Compound & Space group & Case & Method & Remark & CBM effective mass [mₑ] \\
\hline
GaAl2NP2 & P3m1 & - & TASK & - & 0.27 \\
Cs2AuAlH6 & Cm & - & r2SCAN meta-GGA & doubtful & 1.12 \\
Au4Se4Br3Cl & P1 & - & DFT-LDA & - & 0.29 \\
BeCd2O3 & Imm2 & - & HSE06 hybrid DFT & - & 0.26 \\
CaGeTeSe & P2/m & - & rev-vdW-DF2 & - & 0.21 \\
NaScPoTe & R-3m & - & DFT (PBEsol) & - & 0.58 \\
Cs2SeF2Br3Cl & Fmm2 & - & r2SCAN meta-GGA & - & 0.73 \\
ordered Sc2Se0.5S2.5 & Pm & - & vdW-DF2 & - & 1.04 \\
ordered Cs0.5Rb0.5ZnAs & P-3m1 & - & r2SCAN meta-GGA & - & 0.08 \\
Sr2ZnSe2F2 & P-4m2 & - & DFT-LDA & - & 0.26 \\
CaAl4As4Se & R3m & - & DFT-LDA & doubtful & 0.13 \\
scandium silver oxide (ScAgO2) & P63/mmc & -0.5% biaxial strain in the (0001) plane & vdW-DF-cx & - & 0.56 \\
HfSnGe2O8 & P2/m & - & r2SCAN meta-GGA & - & 0.29 \\
intermetallic MgGaBi & F-43m & - & WC & doubtful: the gap is so narrow that the bands may be inverted & 0.14 \\
BaGa2As2O7 & R32 & - & DFT (PBEsol) & - & 1.76 \\
ordered K2NaP0.5As0.5 & P-6m2 & - & r2SCAN meta-GGA & - & 0.16 \\
Rb3SbSe4 & I-43m & - & vdW-DF2 & doubtful & 0.79 \\
ordered Sn0.5Si0.5HfO4 & Cmmm & - & DFT (PBEsol) & - & 0.39 \\
cesium yttrium indium bromide (CsYIn2Br6) & R3 & - & DFT-LDA & doubtful: it relaxed to a cell whose proportions differ from the given one's by over 8% & 1.00 \\
lanthanum yttrium copper oxide (La2YCuO6) & P2/m & - & DFT (PBEsol) & doubtful: two programs disagree under PBEsol & 2.50 \\
CsCl3 & R-3m & - & r2SCAN meta-GGA & - & 1.10 \\
Cd2ZnSeTe2 & Cmc21 & - & PBEsol+D3(BJ) & - & 0.08 \\
ZrTi2Se3H3I3 & Cm & - & r2SCAN+D3(BJ) & doubtful & 1.05 \\
ordered HfSe2I0.5Br1.5 & P1 & - & rVV10 & - & 0.51 \\
BaSrB2O5 & P1 & - & r2SCAN+D4 & - & 0.53 \\
KAgMgSeS & P-1 & - & DFT (PBEsol) & - & 0.41 \\
ordered Mg0.75Hg0.25S0.5Se0.25Te0.25 & Cm & - & PBEsol+D3(BJ) & - & 0.16 \\
ordered Hf0.25Ti0.75NBr & Pm & - & HSE06+D3(BJ) & - & 1.12 \\
palladium nickel chloride (PdNiCl6) & R-3 & - & mBEEF & not the ground state & 1.85 \\
barium strontium zirconium oxide (Ba2SrZr3O9) & P3m1 & - & DFT (PBEsol) & - & 0.49 \\
lithium lanthanum selenide (LiLaSe2) & R-3m & - & PBEsol+D3 & - & 0.42 \\
ScTeH & P-6m2 & - & r2SCAN meta-GGA & doubtful & 0.36 \\